LAK on r2SCAN geometries gives an In atom (bonded to 5 O; 3.64 Å from the defect) at an O vacancy holding one H (charge -1; as H on metal; the missing O was bonded to 3 In and 1 Zn; nearest metals Zn at 1.6 Å, In at 2.1 Å, In at 2.2 Å, In at 3.6 Å and In at 3.7 Å) in a-In–Ga–Zn–O with cation ratio In:Ga:Zn = 4:1:1 (remark: such values missed their lab check, which had only other elements; a learned potential made the glass; it may ionize in a larger cell; metals trap two of the electrons, and in HSE06 such forms are almost never as stable as charge +1; includes a lasting rearrangement of the glass; the sign means little, as η is near 1) a quadrupole coupling constant C_Q of ¹¹⁵In of -203 MHz.
LAK on r2SCAN geometries gives an In atom (bonded to 6 O; 3.96 Å from the defect) at an O vacancy holding one H (charge -1; as H on metal; the missing O was bonded to 2 In and 1 Ga; nearest metals In at 1.9 Å, Ga at 2.1 Å, In at 2.3 Å, Zn at 2.7 Å and Zn at 3.2 Å) in amorphous In-Ga-Zn oxide (In:Ga:Zn = 2:1:1) (remark: such values missed their lab check, which had only other elements; a learned potential made the glass; it may ionize in a larger cell; metals trap two of the electrons, and in HSE06 such forms are almost never as stable as charge +1) a quadrupole coupling constant C_Q of ¹¹⁵In of -190 MHz.